tantalum nitride, (11-20) thin film, about 10 Å thick, with V for the outermost Ta by GGA-PBE -> theoretical band gap 0.0 eV
YScInN3 (yttrium scandium indium nitride) [C2/m, no. 12], (100) surface, 9.8 Å film by r²SCAN -> surface energy 2.4 J/m²
BiSbSe2Te [R-3m, no. 166], nanosheet, 1 layer by PBE+D3(BJ) -> formation energy -0.2 eV per atom
lead, (001) thin film, about 7 Å thick, with Sb for the outermost Pb by revPBE -> density of states within about 0.2 eV of the Fermi level 0.711 states/eV per atom